First-principles data

We ran r2SCAN on r2SCAN+rVV10 geometries on a C atom (bonded to 3 H and C) of intact adsorbed Si(nPr)(OMe)3 on clean TiN(100) (surface concentration Γ = 0.56 nm⁻²) and found that its Bader charge of C (ground state) is 0.04 e. We ran LAK on La on Hf's site in a stack of monoclinic HfO2(010) between TiN(001) electrodes with 7.5 more O per nm² (interface #1, 8.5 Å from the electrode's outermost atomic layer, in the monoclinic phase of HfO2, CN = 7 (O), 9.4×10¹³/cm²) (remark: one site in one model) and found that its charge state at the electrode's Fermi level is -1 e, its number of Bader electrons that the electrode gains from the defect is -0.35 and its Bader charge of the La atom is 2.17 e. When a single Mo adatom on Mo(110) with Bi in a quarter of its top layer is calculated with r2SCAN+rVV10 (remark: not checked against measurements; the adatom is metastable, as it's lower once it enters or rearranges the surface; it may sink or react before it hops; the adatom is partly embedded, or the surface buckles under it; the added element's arrangement is assumed), the hopping diffusion barrier in the easiest direction is 1.307 eV. We ran DFT (r2SCAN) on Va_N (q = 0) in VN (P-6m2) (remark: not checked against measurements; may not be converged with the cell's size) and found that its formation energy (against N2) is 3.86 eV.